Computed values

We ran DFT (r2SCAN) on Li2SnN2 (space group P-3m1) and found that its length of lattice vector a is 3.257 Å, its cell parameter along the c axis is 5.437 Å, its mass per unit volume is 5.341 g/cm3, its mean NN distance is 2.095 Å and its mean Sn–neighbor distance (6 nearest neighbors) is 2.245 Å. When Cs<sub>2</sub>O<sub>2</sub>S<sub>2</sub>W (space group C2/c) (-1.5% biaxial strain parallel to (001)) is calculated with DFT (r2SCAN), the strain energy is 1.336 meV per atom and the average of the two in-plane principal stresses (tension taken as positive) is -0.495 GPa. We ran hybrid DFT (HSE06) on Mg2Sc2Cu (space group I4/mmm) and found that its N(E) within ~0.2 eV of E<sub>F</sub> is 0.412 states/eV per atom, its polycrystalline shear modulus in the Voigt-Reuss-Hill approximation is 36.29 GPa, its E<sub>VRH</sub> is 89.54 GPa, its elastic constant C<sub>11</sub> is 110.6 GPa, its elastic constant C<sub>12</sub> is 26.11 GPa and its elastic constant C<sub>13</sub> is 44.88 GPa. When As<sub>4</sub>Ga<sub>3</sub>In<sub>2</sub>P (space group R3m) is calculated with PET-MAD-S 1.6 (machine-learned potential), the formation energy from the elements is -0.4 eV/atom. We ran DFT (PBEsol) on Si7C (space group Amm2) (-2% biaxial strain in the (010) plane) and found that its maximum first-shell Si–neighbour separation r<sub>max</sub> is 2.371 Å and its strain perpendicular to the (010) plane is 1.383 %. We ran hybrid DFT (HSE06) on MoNbTiZn (space group P4mm) (-1% uniaxial strain parallel to [001]) and found that its volume per atom is 16 Å^3/atom. We ran PET-OMat-S (machine-learned potential) on HgLi<sub>2</sub>S<sub>2</sub> (space group I4/mmm) and found that its volume per atom is 21 Å^3/atom. We ran DFT (r2SCAN) on Pb<sub>3</sub>SeTe<sub>2</sub> (space group C2/c) and found that its calculated E<sub>gap</sub> is 0.9 eV. We ran DFT (r2SCAN) on AlBa<sub>3</sub>N<sub>3</sub> (space group P6<sub>3</sub>/m) (remark: without LO-TO splitting) and found that its top zone-centre optical mode is 700 1/cm. When Al<sub>2</sub>CdTe<sub>4</sub> (space group P4/nbm) is calculated with DFT (PBEsol), the formation energy from the elements is -0.2 eV/atom. We ran hybrid DFT (HSE06) on Ge<sub>2</sub>S<sub>2</sub>SeSn<sub>2</sub>Te (space group Pm) and found that its calculated E<sub>gap</sub> is 1.2 eV. We ran DD-RSH-CAM on ZrSnC2 (space group P3m1) and found that its calculated smallest valence-to-conduction band gap at the same k-point is 2.287 eV. We ran hybrid DFT (HSE06) on LaN<sub>2</sub>Sc (space group Cmmm) and found that its calculated smallest valence-to-conduction band gap at the same k-point is 0.299 eV. When Al<sub>7</sub>As<sub>5</sub>Sb<sub>2</sub> (space group R3m) (under 3 GPa pressure) is calculated with hybrid DFT (HSE06), the calculated smallest valence-to-conduction band gap at the same k-point is 1.567 eV. We ran DFT (r2SCAN) on PdSi (space group P4/nmm) and found that its wavenumber of the lowest-lying optical phonon at the Brillouin zone centre (negative if imaginary) is 133.3 1/cm. We ran DFT (PBEsol) on Hg<sub>2</sub>MgTe<sub>4</sub>Zn (space group I-42m) and found that its elastic constant C<sub>44</sub> is 21.25 GPa, its highest phonon frequency at q = 0 for the cell used in the calculation is 243.1 1/cm, its ν (Hill average) is 0.340, its polycrystalline longitudinal sound velocity is 3.115 km s⁻¹, its polycrystalline transverse sound velocity is 1.534 km s⁻¹ and its θ<sub>D</sub>^el is 160.8 K.